Y2CrCo2Al in C2/m by r2SCAN (remark: doubtful: it includes the strain energy of another functional's geometry) -> formation energy referenced to the R-3m phases of Y2Cr3Al and Y2Co3Al -93.03 meV atom⁻¹